Compound, System, Theory, Remark, "ΔΔE_TS (covered − clean, each vs. gas phase) [eV]"
the reaction CC(O)O* → CO2* + C* on Ru(10-15) precovered with 14.8 O per nm², 1.35 nm² cell, rev-vdW-DF2, "this method missed its lab check on clean surfaces' barriers; the layer rearranges into a higher form than its reference, and a lower one may exist; the search may have missed a lower arrangement of the layer; it binds differently on the clean surface", 3.27